First-principles data

We ran r2SCAN+D3(BJ)-ATM on bismuth substituting for germanium (BiGe) in wurtz-stannite CdAg2GeS4 (1/4 substitution) and found that its total spin moment per cell is 1 Bohr magnetons and its largest local magnetic moment (spin contribution) is 0.175 Bohr magnetons. When gallium substituting for zinc (GaZn) (6-fold site) in Zn2Ta in P6_3/mmc, #194 (x_Ga = 4.17%) is calculated with PBEsol (remark: doubtful: the average over energy may be far from the value at the Fermi level itself, and can even change the other way), the mean density of states in a window of roughly ±0.4 eV centred on E_F is 0.512 states/eV per atom. When the Li2SiO3(110) surface in Cmc2_1, #36 (4.7 Å thick film) is calculated with rigid-ion Morse (force field), the surface energy is 1.00 J/m². We ran r2SCAN on Ni2Co2Pt4Mn in Immm, #71 and found that its mean density of states in a window of roughly ±0.4 eV centred on E_F is 0.825 states/eV per atom, its degree of spin polarisation around E_F is -39.70 %, its largest local magnetic moment (spin contribution) is 3.819 Bohr magnetons and its enthalpy of mixing ΔH_mix from the I4/mmm end members MnPt4Ni4 and MnPt4Co4 is -4.213 meV/atom. We ran PBEsol+DMFT on the (110) surface of FeCo4Ga5 in P4/mmm (8.0 Å film) and found that its max. long-lived d moment (PM state) is 1.984 Bohr magnetons and its maximum equal-time d-shell moment is 2.386 Bohr magnetons. We ran HSE06 on neutral antisite tellurium on the sulfur sublattice (TeS) (next to 1 Sn and 2 Te) in a sheet of SnTeS4 (cell size N_atoms = 36) (remark: doubtful) and found that its E_vac − E_VBM is 6.35 eV. We ran HSEsol on Cu3Ni in I4/mmm, #139 and found that its mean density of states in a window of roughly ±0.4 eV centred on E_F is 0.283 states/eV per atom. We ran PBEsol+DMFT on iron substituting for manganese (FeMn) in MnLiPO4 in Cmcm, #63 (1/4 substitution) (remark: not the ground state) and found that its max. long-lived d moment (PM state) is 4.857 Bohr magnetons and its maximum equal-time d-shell moment is 4.871 Bohr magnetons. When gallium substituting for boron (GaB) in Ni6Sc2B in Fm-3m, #225 (1/4 substitution) is calculated with r2SCAN+SOC (remark: doubtful: it includes the strain energy of another functional's geometry), the substitution energy E_sub is 1.45 eV. We ran r2SCAN+D3(BJ)-ATM on the PdYMg(10-10) surface in P-62m, #189 (6.4 Å thick film) and found that its work function φ is 3.14 eV. We ran optB88-vdW on a neutral aluminum self-interstitial (Al_i) in AlZn4Cu3Y2 in P-4m2, #115 (cell size N_atoms = 40) and found that its mean density of states in a window of roughly ±0.4 eV centred on E_F is 0.512 states/eV per atom. We ran r2SCAN+D3(BJ)-ATM on MgPdCuO4 in Imma and found that its largest local magnetic moment (spin contribution) is 0.676 Bohr magnetons. We ran TM on germanium substituting for antimony (GeSb) in Mn2La3Sb3O14 in R-3m, #166 (1/6 substitution) and found that its total spin moment per cell is 19 Bohr magnetons and its largest local magnetic moment (spin contribution) is 4.460 Bohr magnetons. We ran r2SCAN+D4 on a sheet of Sb4Se5S and found that its m_e* is 0.16 m_0. We ran GAM on tin substituting for aluminum (SnAl) (site 2 of 2) in AlIn3N4 in P3m1, #156 (x_Sn = 25%) and found that its calculated HOMO-LUMO gap is 0.000 eV. When Pt3Co15Mo3Nb2Ta in P1, #1 is calculated with PBEsol, the V/N is 12.0 A^3/atom. When a neutral magnesium self-interstitial (Mg_i) in Sn3Rh2RuMg3 in P-62m, #189 (cell size N_atoms = 27) is calculated with HISS, the mean density of states in a window of roughly ±0.4 eV centred on E_F is 0.293 states/eV per atom. We ran PBEsol on the Al2SrBa(100) surface in Cmcm, #63 (9.0 Å thick film) and found that its surface energy is 0.68 J/m². We ran r2SCAN on Pd substituting for Pt in PtNi3GeSi3 in R3 (1 in 4) and found that its substitution energy E_sub is 0.09 eV. We ran r2SCAN on the Zn2Ag3Sc(10-10) surface in P6_3/mmc, #194 (3.9 Å thick film) and found that its surface energy is 1.16 J/m². We ran MACE-MPA-0 (machine-learned potential) on a neutral missing zinc atom (VZn) (site 3 of 3) in Ga3Zn4Ba2Si in P-4m2, #115 (30-atom cell, μ_i = μ_i(pure element)) and found that its E_f is 0.85 eV. When Hf substituting for Sc in C15 ScAl2 in Fd-3m (1 in 8) is calculated with PBEsol, the substitution energy E_sub is 0.14 eV. We ran r2SCAN+SOC on the HfScGe4(010) surface in Amm2, #38 (3.8 Å thick film) (remark: doubtful: it includes the strain energy of another functional's geometry) and found that its surface energy is 1.39 J/m². We ran r2SCAN on the CuSbSe(100) surface in Pmn2_1, #31 (5.7 Å thick film) and found that its mean nearest-neighbour distance is 2.462 Å, its vertical distance between the film's topmost and bottommost nuclei is 4.017 Å and its min. internuclear distance is 2.378 Å. We ran PET-OMat-S (machine-learned potential) on Sn substituting for Al in PtPd2Al in Fmmm (1 in 8) and found that its substitution energy E_sub is 1.03 eV. We ran MS1 on HgPbSnO2Cl2 in Cm, #8 (remark: doubtful) and found that its m_h* (harmonic average over directions) is 1.650 m_0. When Br substituting for Cl in LiH3N3C3O3Cl in R3m (1 in 4) is calculated with HSE06, the calculated largest gap near E_F is 5.986 eV and the calculated HOMO-LUMO gap is 5.986 eV. We ran PBEsol on a neutral missing potassium atom (VK) (14-fold site) in AuPtK5O2 in P4/mmm, #123 (cell size N_atoms = 36) (remark: doubtful: the moment doesn't fit the electron count, so bands are partly filled on this k-mesh) and found that its calculated HOMO-LUMO gap is 0.000 eV. We ran SG4 on neutral antisite yttrium on the nickel sublattice (YNi) in Pb3NiY5 in P6_3/mcm, #193 (cell size N_atoms = 36) and found that its mean density of states in a window of roughly ±0.4 eV centred on E_F is 0.818 states/eV per atom. We ran HSE06 on gallium substituting for indium (GaIn) in InTi2N in R-3m, #166 (1/7 substitution) and found that its substitution energy E_sub is -0.40 eV. When a (100) thin film of ZnHfMg (thickness ≈ 8 Å, Cd substituted for the outermost Mg) is calculated with r2SCAN, the work function φ is 3.67 eV. When the double perovskite NbScSr2O6(010) surface in P2_1/c, #14 (8.5 Å thick film) is calculated with optPBE-vdW, the calculated energy band gap is 2.93 eV.